When fluorite-type MgF2 is calculated with r²SCAN, the static permittivity is 9.6. Experimentally, MgF2 (phase not stated) has a static permittivity of 5.5 (radar frequency).